Calculated properties

When Hf5C4Se (space group R-3m) is calculated with SevenNet-0 (machine-learned potential) (remark: without LO-TO splitting), the highest phonon wavenumber at q = 0 (without LO–TO splitting) is 631 cm-1.